Calculated properties

| Formula | Space group | Case | Functional | Remark | Result |
|---|---|---|---|---|---|
| KNbO3 | Amm2 | at 10 GPa | r2SCAN | - | computed smallest direct gap 3.009 eV |
| CsRbMgI4 | Cmcm | - | PBEsol | doubtful | hole mass (harmonic mean over directions) 1.067 m_e |
| Mo4V2Ta3 | No. 164 | - | MACE-MPA-0 (machine-learned potential) | - | formation energy -0.10 eV per atom |
| Co4Pt5Cu | P4/mmm | +3% biaxial strain in the (001) plane, other dimensions held | EAM (force field) | - | energy relative to the unstrained cell 34.27 meV/atom; mean in-plane stress, positive in tension 13.49 GPa |
| TaPb2ScO6 | No. 127 | - | r2SCAN | - | computed smallest direct gap 2.162 eV |
| Cu2ZnSiS4 (copper zinc silicon sulfide) | No. 31 | +4.5% [010] uniaxial strain, lateral dimensions fixed | r2SCAN | - | mean distance to the nearest neighbour 2.223 Å; shortest distance from Si to its first shell of neighbours 2.157 Å; longest distance from Si to its first shell of neighbours 2.168 Å |
| AgHg2GaTe4 | I-42m | -0.75% biaxial strain in the (001) plane | SCAN | - | computed band gap 0.00 eV |
| Al7Cu2Nb2Ta | No. 8 | - | PBEsol | - | computed band gap 0.00 eV |
| NiIn2S4 (nickel indium sulfide) | No. 82 | - | PBEsol | - | net magnetic moment 0.28 μB per atom |
| CsAl5S8 | C2/m | - | r2SCAN | - | volume 19.4 Å³ per atom |
| HfMn2Cu | P4/mmm | - | PET-OMat-S (machine-learned potential) | - | lowest optical phonon at the zone centre (negative if imaginary) 127.1 cm⁻¹ |
| CdMgB4 | No. 8 | - | PBEsol | - | formation energy 0.19 eV per atom |
| Ni4PdPtCo2 | No. 25 | - | EAM (force field) | - | lowest optical phonon at the zone centre (negative if imaginary) 103.9 cm⁻¹ |
| VTiZr2S8 | No. 164 | - | SCAN | - | net magnetic moment 0.08 μB per atom |
| VWNb2O8 | No. 65 | - | r2SCAN | not the ground state | density of states within about 0.4 eV of the Fermi level 0.438 states/eV per atom; spin polarisation near the Fermi level 2.73 % |
| Ba2TlNbO6 | R-3 | +0.8% uniaxial strain along [0001] | LDA | - | mean electron effective mass 0.35 electron masses |